Relaxed structures from a DFT study of interstitial H at the perfect basal screw dislocation in GaN (P63mc)

They can include metastable forms and reference structures, such as a clean host or a free molecule. Learned potentials proposed many of the starting structures, and made any amorphous part.

The defect in the perfect supercell (Ga288HN288, charge +1), relaxed in r2SCAN:
577
Lattice="16.5425 -15.5511 0 16.5425 15.5511 0 0 0 12.7345" pbc="T T T"
N 18.373 -13.615 0.004
Ga 14.692 -12.984 0.012
N 20.201 -11.006 0.002
Ga 12.864 -10.375 0.002
N 18.381 -8.388 0.013
N 23.892 -8.419 0
Ga 9.193 -7.781 -0.001
Ga 14.709 -7.775 0.007
Ga 20.234 -7.759 0.004
N 9.194 -5.828 0
N 20.22 -5.817 0
N 25.73 -5.828 0
Ga 7.355 -5.189 0
Ga 12.868 -5.187 -0.001
Ga 18.383 -5.176 0.002
Ga 23.895 -5.186 0.001
N 7.355 -3.235 0
N 12.869 -3.236 0
N 18.38 -3.23 0
N 23.892 -3.234 0
N 29.405 -3.238 0
Ga 3.68 -2.604 0
Ga 9.193 -2.597 0
Ga 14.705 -2.59 0
Ga 20.219 -2.589 0.001
Ga 25.731 -2.597 0
N 31.24 -0.652 0.006
N 3.679 -0.646 0.001
N 9.191 -0.644 0
N 14.705 -0.64 0
N 20.218 -0.639 0
N 25.731 -0.644 0
Ga 1.841 -0.03 0.01
Ga 7.354 -0.007 0
Ga 12.867 -0.002 0
Ga 18.38 0.001 0
Ga 23.893 -0.003 0
Ga 29.4 -0.013 0.002
N 12.866 1.95 0
N 23.895 1.95 0
N 29.404 1.945 0.002
N 18.38 1.952 0
Ga 3.676 2.577 0.007
Ga 9.191 2.586 -0.001
Ga 14.704 2.59 0
Ga 20.218 2.59 0
Ga 25.731 2.586 0
N 9.187 4.539 -0.001
N 14.704 4.542 0
N 20.22 4.543 0
N 25.738 4.539 -0.001
Ga 7.354 5.18 -0.001
Ga 12.867 5.179 0
Ga 18.381 5.181 0
Ga 23.896 5.179 0
N 12.865 7.132 0
N 18.382 7.134 0
N 23.9 7.132 0
Ga 9.191 7.771 0
Ga 14.704 7.77 0
Ga 20.22 7.771 0
N 14.703 9.724 0
N 20.22 9.725 0
Ga 12.864 10.358 0
Ga 18.382 10.36 0
N 18.381 12.317 0
Ga 14.7 12.942 0.004
Ga 18.401 -10.294 0.141
N 15.622 -13.608 1.594
Ga 17.457 -12.977 1.6
N 11.955 -11.014 1.589
N 17.45 -11.016 1.623
Ga 15.617 -10.366 1.611
Ga 21.15 -10.371 1.6
N 10.116 -8.421 1.59
N 15.627 -8.418 1.595
N 21.137 -8.42 1.592
Ga 11.95 -7.78 1.592
Ga 17.455 -7.751 1.612
Ga 22.98 -7.777 1.593
N 6.437 -5.827 1.591
N 11.953 -5.829 1.59
N 17.461 -5.813 1.595
N 22.974 -5.826 1.592
Ga 10.112 -5.189 1.591
Ga 15.621 -5.178 1.593
Ga 21.14 -5.179 1.595
Ga 26.65 -5.19 1.592
N 4.598 -3.236 1.592
N 10.112 -3.236 1.591
N 15.623 -3.231 1.591
N 21.136 -3.23 1.592
N 26.649 -3.236 1.592
Ga 6.436 -2.599 1.592
Ga 11.949 -2.595 1.591
Ga 17.461 -2.589 1.592
Ga 22.975 -2.593 1.592
Ga 28.486 -2.601 1.593
N 0.916 -0.649 1.596
N 6.434 -0.644 1.592
N 11.948 -0.643 1.591
N 17.461 -0.639 1.592
N 22.974 -0.641 1.592
N 28.486 -0.646 1.593
Ga 4.599 -0.011 1.594
Ga 10.111 -0.005 1.591
Ga 15.623 0 1.592
Ga 21.137 0 1.592
Ga 26.647 -0.007 1.593
Ga 32.163 -0.016 1.596
N 4.593 1.948 1.592
N 10.108 1.948 1.591
N 26.65 1.947 1.592
N 15.623 1.951 1.592
N 21.137 1.952 1.592
Ga 6.436 2.583 1.592
Ga 11.948 2.588 1.591
Ga 17.461 2.591 1.592
Ga 22.975 2.589 1.592
Ga 28.484 2.581 1.595
N 6.434 4.538 1.591
N 11.946 4.541 1.591
N 17.462 4.543 1.592
N 22.978 4.542 1.591
Ga 10.11 5.178 1.591
Ga 15.624 5.18 1.592
Ga 21.139 5.18 1.591
Ga 26.652 5.178 1.591
N 10.107 7.131 1.591
N 15.624 7.134 1.592
N 21.141 7.134 1.591
Ga 11.947 7.769 1.592
Ga 17.462 7.77 1.592
Ga 22.978 7.771 1.591
N 11.945 9.723 1.592
N 17.462 9.725 1.592
Ga 15.623 10.357 1.593
Ga 21.14 10.36 1.592
N 15.622 12.312 1.593
Ga 17.46 12.945 1.595
N 18.381 -13.606 3.184
Ga 14.698 -12.971 3.188
N 14.7 -11.015 3.186
N 20.218 -11.011 3.185
Ga 12.861 -10.373 3.187
Ga 18.385 -10.368 3.209
N 12.868 -8.421 3.184
N 18.381 -8.417 3.186
N 23.894 -8.42 3.184
Ga 9.192 -7.78 3.183
Ga 14.7 -7.775 3.188
Ga 20.222 -7.774 3.186
N 9.194 -5.828 3.183
N 14.706 -5.826 3.184
N 20.218 -5.824 3.184
N 25.731 -5.828 3.184
Ga 7.355 -5.19 3.183
Ga 12.866 -5.185 3.184
Ga 18.383 -5.176 3.187
Ga 23.895 -5.187 3.184
N 7.355 -3.236 3.183
N 12.868 -3.235 3.183
N 18.381 -3.228 3.184
N 23.892 -3.235 3.184
N 29.407 -3.237 3.184
Ga 3.678 -2.601 3.184
Ga 9.193 -2.598 3.183
Ga 14.704 -2.591 3.184
Ga 20.219 -2.589 3.184
Ga 25.73 -2.597 3.184
N 3.677 -0.645 3.184
N 9.192 -0.644 3.183
N 14.705 -0.641 3.184
N 20.218 -0.639 3.184
N 25.73 -0.644 3.184
N 31.244 -0.647 3.185
Ga 1.839 -0.013 3.186
Ga 7.355 -0.008 3.184
Ga 12.867 -0.003 3.183
Ga 18.38 0.001 3.184
Ga 23.892 -0.003 3.184
Ga 29.404 -0.011 3.185
N 7.352 1.947 3.183
N 12.866 1.95 3.183
N 23.894 1.949 3.184
N 29.407 1.945 3.184
N 18.38 1.952 3.183
Ga 3.677 2.583 3.186
Ga 9.192 2.586 3.183
Ga 14.704 2.589 3.183
Ga 20.218 2.59 3.183
Ga 25.73 2.586 3.184
N 9.19 4.539 3.183
N 14.704 4.542 3.183
N 20.22 4.543 3.184
N 25.736 4.54 3.182
Ga 7.357 5.178 3.185
Ga 12.866 5.179 3.183
Ga 18.382 5.18 3.184
Ga 23.896 5.179 3.183
N 12.865 7.132 3.184
N 18.382 7.134 3.184
N 23.899 7.132 3.183
Ga 9.192 7.771 3.184
Ga 14.704 7.769 3.184
Ga 20.221 7.77 3.184
N 14.703 9.723 3.184
N 20.221 9.724 3.184
Ga 12.865 10.359 3.184
Ga 18.382 10.359 3.184
N 18.382 12.314 3.185
Ga 14.702 12.948 3.185
N 15.622 -13.607 4.775
Ga 17.459 -12.973 4.775
N 11.946 -11.014 4.775
N 17.454 -11.017 4.775
Ga 15.618 -10.372 4.775
Ga 21.145 -10.371 4.776
N 10.112 -8.42 4.775
N 15.625 -8.42 4.775
N 21.138 -8.419 4.776
Ga 11.945 -7.779 4.775
Ga 17.46 -7.771 4.775
Ga 22.978 -7.778 4.775
N 6.437 -5.827 4.775
N 11.95 -5.828 4.775
N 17.462 -5.823 4.775
N 22.974 -5.827 4.775
Ga 10.11 -5.188 4.775
Ga 15.623 -5.181 4.775
Ga 21.14 -5.183 4.775
Ga 26.651 -5.19 4.775
N 4.598 -3.236 4.775
N 10.111 -3.236 4.775
N 15.624 -3.232 4.775
N 21.136 -3.233 4.775
N 26.649 -3.237 4.775
Ga 6.436 -2.599 4.775
Ga 11.948 -2.595 4.775
Ga 17.461 -2.588 4.775
Ga 22.975 -2.594 4.775
Ga 28.487 -2.601 4.775
N 0.918 -0.646 4.775
N 6.435 -0.644 4.775
N 11.948 -0.643 4.775
N 17.461 -0.638 4.775
N 22.974 -0.642 4.775
N 28.487 -0.646 4.775
Ga 4.598 -0.009 4.775
Ga 10.111 -0.005 4.775
Ga 15.623 0 4.775
Ga 21.137 0 4.775
Ga 26.648 -0.007 4.775
Ga 32.164 -0.013 4.775
N 4.595 1.947 4.775
N 10.109 1.948 4.775
N 26.65 1.947 4.775
N 15.623 1.952 4.775
N 21.137 1.952 4.775
Ga 6.436 2.584 4.775
Ga 11.948 2.587 4.775
Ga 17.461 2.591 4.775
Ga 22.975 2.589 4.775
Ga 28.485 2.583 4.775
N 6.434 4.538 4.776
N 11.947 4.54 4.775
N 17.462 4.543 4.775
N 22.979 4.542 4.775
Ga 10.111 5.178 4.775
Ga 15.624 5.18 4.775
Ga 21.139 5.18 4.775
Ga 26.649 5.179 4.775
N 10.108 7.131 4.775
N 15.624 7.133 4.775
N 21.141 7.133 4.775
Ga 11.947 7.769 4.775
Ga 17.462 7.77 4.775
Ga 22.979 7.77 4.775
N 11.945 9.723 4.775
N 17.462 9.724 4.775
Ga 15.623 10.359 4.775
Ga 21.141 10.36 4.775
N 15.623 12.314 4.775
Ga 17.461 12.948 4.775
Ga 18.385 -10.369 6.342
N 18.381 -13.606 6.367
Ga 14.698 -12.971 6.363
N 14.7 -11.015 6.365
N 20.218 -11.011 6.367
Ga 12.861 -10.372 6.364
N 12.868 -8.421 6.367
N 18.381 -8.417 6.365
N 23.894 -8.42 6.367
Ga 9.192 -7.78 6.368
Ga 14.7 -7.775 6.363
Ga 20.222 -7.774 6.365
N 9.194 -5.828 6.368
N 14.706 -5.826 6.367
N 20.218 -5.824 6.367
N 25.731 -5.828 6.367
Ga 7.355 -5.19 6.367
Ga 12.866 -5.185 6.367
Ga 18.384 -5.176 6.363
Ga 23.895 -5.187 6.367
N 7.355 -3.236 6.367
N 12.868 -3.235 6.367
N 18.381 -3.228 6.366
N 23.892 -3.235 6.367
N 29.407 -3.237 6.367
Ga 3.678 -2.601 6.367
Ga 9.193 -2.598 6.367
Ga 14.704 -2.591 6.367
Ga 20.219 -2.589 6.366
Ga 25.73 -2.597 6.367
N 3.677 -0.645 6.367
N 9.192 -0.644 6.367
N 14.705 -0.641 6.367
N 20.218 -0.639 6.367
N 25.73 -0.644 6.367
N 31.244 -0.647 6.366
Ga 1.839 -0.013 6.364
Ga 7.355 -0.008 6.367
Ga 12.867 -0.003 6.367
Ga 18.38 0.001 6.367
Ga 23.892 -0.003 6.367
Ga 29.404 -0.011 6.366
N 7.351 1.947 6.367
N 12.866 1.95 6.367
N 23.894 1.949 6.367
N 29.407 1.945 6.367
N 18.38 1.952 6.367
Ga 3.677 2.583 6.364
Ga 9.192 2.586 6.367
Ga 14.704 2.59 6.367
Ga 20.218 2.59 6.367
Ga 25.73 2.586 6.367
N 9.19 4.539 6.367
N 14.704 4.542 6.367
N 20.22 4.543 6.367
N 25.736 4.54 6.369
Ga 7.357 5.178 6.366
Ga 12.866 5.179 6.367
Ga 18.382 5.181 6.367
Ga 23.896 5.179 6.368
N 12.865 7.132 6.367
N 18.382 7.134 6.367
N 23.899 7.132 6.368
Ga 9.192 7.771 6.367
Ga 14.704 7.769 6.367
Ga 20.221 7.77 6.367
N 14.703 9.723 6.367
N 20.221 9.724 6.367
Ga 12.865 10.359 6.367
Ga 18.382 10.359 6.367
N 18.382 12.314 6.366
Ga 14.702 12.948 6.366
N 17.45 -11.016 7.928
Ga 15.617 -10.366 7.94
Ga 17.455 -7.751 7.939
N 15.622 -13.608 7.957
Ga 17.457 -12.976 7.951
N 11.956 -11.014 7.962
Ga 21.151 -10.372 7.951
N 10.116 -8.421 7.96
N 15.627 -8.418 7.956
N 21.137 -8.42 7.959
Ga 11.95 -7.78 7.959
Ga 22.98 -7.777 7.957
N 6.437 -5.827 7.959
N 11.953 -5.829 7.961
N 17.461 -5.813 7.956
N 22.974 -5.826 7.959
Ga 10.112 -5.189 7.96
Ga 15.621 -5.178 7.957
Ga 21.14 -5.179 7.956
Ga 26.65 -5.19 7.959
N 4.598 -3.236 7.958
N 10.112 -3.236 7.959
N 15.623 -3.231 7.959
N 21.136 -3.23 7.958
N 26.649 -3.236 7.959
Ga 6.436 -2.599 7.959
Ga 11.949 -2.595 7.959
Ga 17.461 -2.589 7.958
Ga 22.975 -2.593 7.959
Ga 28.486 -2.601 7.958
N 0.916 -0.649 7.954
N 6.434 -0.644 7.959
N 11.948 -0.643 7.96
N 17.461 -0.639 7.959
N 22.974 -0.641 7.959
N 28.486 -0.646 7.957
Ga 4.599 -0.011 7.957
Ga 10.111 -0.005 7.959
Ga 15.623 0 7.959
Ga 21.137 0 7.959
Ga 26.647 -0.007 7.958
Ga 32.163 -0.016 7.955
N 4.593 1.948 7.958
N 10.108 1.948 7.96
N 26.65 1.947 7.958
N 15.623 1.951 7.959
N 21.137 1.952 7.959
Ga 6.436 2.583 7.958
Ga 11.948 2.588 7.959
Ga 17.461 2.591 7.959
Ga 22.975 2.589 7.959
Ga 28.484 2.581 7.955
N 6.434 4.538 7.96
N 11.946 4.541 7.959
N 17.462 4.543 7.959
N 22.978 4.542 7.96
Ga 10.11 5.178 7.96
Ga 15.624 5.18 7.959
Ga 21.139 5.181 7.959
Ga 26.653 5.178 7.96
N 10.107 7.131 7.959
N 15.624 7.134 7.959
N 21.141 7.134 7.959
Ga 11.947 7.769 7.959
Ga 17.462 7.77 7.959
Ga 22.978 7.771 7.96
N 11.945 9.723 7.959
N 17.462 9.725 7.959
Ga 15.623 10.357 7.958
Ga 21.14 10.36 7.959
N 15.622 12.312 7.957
Ga 17.46 12.945 7.956
Ga 18.401 -10.294 9.411
N 18.373 -13.614 9.547
Ga 14.692 -12.984 9.539
N 20.201 -11.006 9.55
Ga 12.864 -10.375 9.549
N 18.381 -8.388 9.537
Ga 14.709 -7.775 9.543
Ga 20.234 -7.759 9.546
Ga 18.383 -5.176 9.549
N 31.24 -0.652 9.545
Ga 1.841 -0.03 9.54
Ga 29.4 -0.013 9.548
N 29.404 1.945 9.548
Ga 3.676 2.577 9.543
Ga 14.7 12.942 9.547
N 14.733 -11.022 9.553
N 12.879 -8.425 9.553
N 23.892 -8.419 9.551
Ga 9.193 -7.781 9.551
N 9.194 -5.828 9.551
N 14.711 -5.83 9.553
N 20.22 -5.817 9.55
N 25.73 -5.828 9.551
Ga 7.355 -5.189 9.551
Ga 12.868 -5.187 9.552
Ga 23.895 -5.186 9.55
N 7.355 -3.235 9.551
N 12.869 -3.236 9.551
N 18.38 -3.229 9.551
N 23.892 -3.234 9.551
N 29.405 -3.238 9.55
Ga 3.68 -2.603 9.55
Ga 9.193 -2.597 9.551
Ga 14.705 -2.59 9.551
Ga 20.219 -2.589 9.55
Ga 25.731 -2.597 9.55
N 3.678 -0.645 9.55
N 9.191 -0.644 9.551
N 14.705 -0.64 9.551
N 20.218 -0.639 9.551
N 25.731 -0.644 9.551
Ga 7.354 -0.007 9.551
Ga 12.867 -0.002 9.551
Ga 18.38 0.001 9.551
Ga 23.893 -0.003 9.551
N 7.349 1.948 9.552
N 12.866 1.95 9.551
N 23.895 1.95 9.551
N 18.38 1.952 9.551
Ga 9.191 2.586 9.551
Ga 14.704 2.59 9.551
Ga 20.218 2.591 9.551
Ga 25.731 2.586 9.551
N 9.187 4.539 9.552
N 14.704 4.542 9.551
N 20.22 4.543 9.551
N 25.738 4.539 9.552
Ga 7.354 5.18 9.551
Ga 12.867 5.179 9.551
Ga 18.381 5.181 9.551
Ga 23.896 5.179 9.551
N 12.865 7.132 9.551
N 18.382 7.134 9.551
N 23.9 7.132 9.551
Ga 9.191 7.771 9.551
Ga 14.704 7.77 9.551
Ga 20.22 7.771 9.551
N 14.703 9.724 9.551
N 20.22 9.725 9.551
Ga 12.864 10.358 9.551
Ga 18.382 10.36 9.551
N 18.381 12.317 9.55
N 15.586 -13.627 11.143
Ga 17.415 -13.119 11.143
H 18.581 -11.372 11.144
N 17.597 -11.063 11.143
N 11.959 -11.015 11.143
Ga 15.558 -10.355 11.143
Ga 21.142 -10.357 11.143
N 10.117 -8.421 11.143
N 15.649 -8.439 11.143
N 21.133 -8.411 11.143
Ga 11.951 -7.78 11.143
Ga 17.474 -7.764 11.142
Ga 22.981 -7.775 11.143
N 6.437 -5.827 11.143
N 11.953 -5.83 11.143
N 17.465 -5.824 11.143
N 22.974 -5.825 11.143
Ga 10.112 -5.189 11.143
Ga 15.626 -5.179 11.143
Ga 21.141 -5.177 11.143
Ga 26.65 -5.189 11.143
N 4.598 -3.236 11.143
N 10.113 -3.236 11.143
N 15.625 -3.232 11.143
N 21.137 -3.229 11.143
N 26.649 -3.236 11.143
Ga 6.436 -2.598 11.143
Ga 11.949 -2.595 11.143
Ga 17.462 -2.588 11.143
Ga 22.976 -2.592 11.143
Ga 28.486 -2.601 11.143
N 0.915 -0.64 11.143
N 6.432 -0.642 11.143
N 11.948 -0.643 11.143
N 17.462 -0.639 11.143
N 22.975 -0.641 11.143
N 28.487 -0.645 11.143
Ga 4.596 -0.008 11.143
Ga 10.111 -0.005 11.143
Ga 15.623 0.001 11.143
Ga 21.137 0 11.143
Ga 26.647 -0.007 11.143
Ga 32.146 -0.044 11.143
N 10.108 1.948 11.143
N 26.651 1.947 11.143
N 4.587 1.953 11.142
N 15.623 1.952 11.143
N 21.138 1.952 11.143
Ga 6.433 2.586 11.143
Ga 11.948 2.588 11.143
Ga 17.462 2.591 11.143
Ga 22.975 2.589 11.143
Ga 28.485 2.58 11.143
N 6.423 4.542 11.143
N 11.946 4.541 11.143
N 17.462 4.543 11.143
N 22.979 4.542 11.143
Ga 10.11 5.179 11.143
Ga 15.624 5.18 11.143
Ga 21.139 5.181 11.143
Ga 26.654 5.178 11.143
N 10.107 7.131 11.143
N 15.624 7.134 11.143
N 21.141 7.134 11.143
Ga 11.947 7.769 11.143
Ga 17.462 7.771 11.143
Ga 22.978 7.771 11.143
N 11.945 9.723 11.143
N 17.462 9.726 11.143
Ga 15.623 10.359 11.143
Ga 21.14 10.36 11.143
N 15.621 12.316 11.143
Ga 17.461 12.946 11.143
N 14.732 -11.022 12.732
N 12.879 -8.425 12.733
N 14.711 -5.83 12.732
N 7.349 1.948 12.733
